Calculated properties

## La3NiO4 [P3m1]
DFT (r2SCAN) results
formation enthalpy: -3.10 eV atom⁻¹